crystal, system, theory, remark, result
α-cristobalite SiO2(101) surface with 4.9 single silanol groups per nm², "band of the O-H stretch of OH bonded to Hf (the 3rd highest in wavenumber of 3 such; one mode per cell) at the reacting site before the step Hf-O-H* + TiCl4 → Hf-O-TiCl3* + HCl (earlier: HfCl4 binds at O-H and loses Cl as HCl, then H2O replaces the grafted group's Cl with OH, releasing HCl (three times)), computational cell 1.6 nm² in area", r2SCAN+rVV10, -, average length of the bonds undergoing the stretching vibration 0.962 Å; longitudinal interatomic force constant (Cartesian IFC) of the bond 49.6 eV/Å²
bare Ru(0001) surface, "band of the N-C stretch of CH3 bonded to N (one mode per cell) at the reacting site after the step NMe2* → NMe* + CH3* (earlier: NMe2 is adsorbed alone), computational cell 1.0 nm² in area", r2SCAN+rVV10, the product may have lower forms, average length of the bonds undergoing the stretching vibration 1.456 Å; longitudinal interatomic force constant (Cartesian IFC) of the bond 18.6 eV/Å²
hydroxylated m-HfO2(001) surface at a bridging OH coverage of 7.6 nm⁻², "band of the Hf-Cl stretch of Cl bonded to Hf (one mode per cell) at the reacting site after the step O-H* + (O)2HfCl2* → (O)3HfCl* + HCl (earlier: HfCl4 binds at O-H and loses Cl as HCl, then the grafted group loses Cl as HCl to another O-H; one surface proton had also moved), computational cell 1.1 nm² in area", PBEsol, the product may have lower forms, average length of the bonds undergoing the stretching vibration 2.353 Å
otherwise H-terminated Si(110), "band of the Si-H stretch of SiH bonded to three Si (one mode per cell) beside the reacting site before the step Si2H6(g) → SiH3* + SiH3* (at two bonded surface atoms (bare Si and bare Ge)), computational cell 1.3 nm² in area", PBEsol, -, average length of the bonds undergoing the stretching vibration 1.509 Å